DFT results

Compound, Symmetry, Case, Functional, Remark, Result
MgAg₂GeO₄, I4̄, "substitutional Au impurity at the Mg site (Au_Mg), substitution level 1/4", HSE06 hybrid DFT, -, computed energy separation between the highest filled and lowest empty states 1.119 eV; total spin moment per cell 1 Bohr magnetons; maximum local spin moment 0.346 Bohr magnetons
NaAgTl₂F₆, R3, "substitutional O impurity at the F site (O_F) (2-fold site), substitution level 1/18", r²SCAN+D4, -, computed energy separation between the highest filled and lowest empty states 1.028 eV
In₂Al₄P₃Sb₃, P3m1, "substitutional Si impurity at the In site (Si_In) (next to 3 P and 1 Sb), substitution level 1/8", r²SCAN0, -, computed energy separation between the highest filled and lowest empty states 0.000 eV
hexagonal gallium(II) telluride, -, "substitutional Cu impurity at the Te site (Cu_Te), substitution level 1/16", TASK, -, computed energy separation between the highest filled and lowest empty states 0.000 eV
atokite (Pd₃Sn), -, "substitutional Au impurity at the Sn site (Au_Sn), x_Au = 12.5%", HSE06 hybrid DFT, -, computed energy separation between the highest filled and lowest empty states 0.000 eV
InAl5N3As3, Cm, "Sb substituting for As (site 2 of 3), 16.7% Sb", HSE06 hybrid DFT, -, computed energy separation between the highest filled and lowest empty states 0.000 eV
Ge₄SSeTe₂, R3m, "neutral Ge-on-S antisite defect (Ge_S), 32-atom supercell", DFT (PBEsol), -, computed energy separation between the highest filled and lowest empty states 0.000 eV
BaCoP₂O₇, P1̄, "substitutional Sb impurity at the P site (Sb_P) (site 2 of 2), substitution level 1/8", r2SCAN meta-GGA, doubtful: two programs disagree under PBEsol, computed energy separation between the highest filled and lowest empty states 1.631 eV
CaAsP₂, P1̄, "neutral As-site vacancy (V_As), 32-atom supercell", DFT-LDA, -, computed energy separation between the highest filled and lowest empty states 0.000 eV
Li4CuCl5, R3m, "Pd substituting for Li (site 3 of 4), 1 in 16", HSE06 hybrid DFT, -, computed energy separation between the highest filled and lowest empty states 1.786 eV; total spin moment per cell 1 Bohr magnetons; maximum local spin moment 0.674 Bohr magnetons
sulfuric anhydride, P2₁/c, "substitutional vanadium impurity at the S site, substitution level 1/8", GW (G0W0 from r²SCAN), -, computed energy separation between the highest filled and lowest empty states 3.312 eV
stannite-type CZGS, -, "substitutional Sn impurity at the S site (Sn_S), x_Sn = 6.25%", DFT (PBEsol), -, computed energy separation between the highest filled and lowest empty states 0.000 eV
InGa₃Te₂Se₂, R3m, "neutral Se-site vacancy (V_Se) (site 1 of 2), 32-atom supercell", rVV10, -, computed energy separation between the highest filled and lowest empty states 0.000 eV
Ga₄As₃Sb, I4̄2m, -, vdW-DF3-opt2, -, computed energy separation between the highest filled and lowest empty states 0.000 eV
GaAl₅N₅P, R3, "substitutional O impurity at the N site (O_N) (site 2 of 3), substitution level 1/10", GW (G0W0 from HSE06), -, computed energy separation between the highest filled and lowest empty states 1.742 eV
CuGe₂As₃, Cc, -, vdW-DF-cx, -, computed energy separation between the highest filled and lowest empty states 0.000 eV
Ge₂As₂Te₅, P3̄m1, "substitutional Cl impurity at the Te site (Cl_Te) (next to 3 As), x_Cl = 5%", BEEF-vdW, -, computed energy separation between the highest filled and lowest empty states 0.000 eV
ZrRuIrAl, F4̄3m, "substitutional Pd impurity at the Ru site (Pd_Ru), substitution level 1/8", revTPSS, -, computed energy separation between the highest filled and lowest empty states 0.000 eV
SnGe₂Si₄, C2, "substitutional P impurity at the Si site (P_Si) (site 2 of 8), substitution level 1/16", DFT (PBEsol), -, computed energy separation between the highest filled and lowest empty states 0.000 eV
AgPS, Pnma, "Bi substituting for S, 1 in 8", HSE06 hybrid DFT, -, computed energy separation between the highest filled and lowest empty states 0.000 eV
Hg₅ZnTe₆, P3m1, "neutral Te-site vacancy (V_Te) (site 6 of 6), 48-atom supercell", r²SCAN+D4, -, computed energy separation between the highest filled and lowest empty states 0.074 eV
MnZnCr₄S₈, I4̄m2, "substitutional Ti impurity at the Cr site (Ti_Cr), substitution level 1/8", HSE06 hybrid DFT, -, computed energy separation between the highest filled and lowest empty states 1.514 eV; total spin moment per cell 12 Bohr magnetons; maximum local spin moment 4.394 Bohr magnetons
Rb₂KMnF₆, I4/m, "neutral F-site vacancy (V_F) (4-fold site), 30-atom supercell", HSE06 hybrid DFT, -, computed energy separation between the highest filled and lowest empty states 2.193 eV; total spin moment per cell 13 Bohr magnetons; maximum local spin moment 4.307 Bohr magnetons
orthorhombic vanadia, Pmmn, "substitutional Mn impurity at the vanadium site (Mn_V), x_Mn = 25%", r²SCAN0, -, computed energy separation between the highest filled and lowest empty states 3.196 eV; total spin moment per cell 2 Bohr magnetons; maximum local spin moment 2.580 Bohr magnetons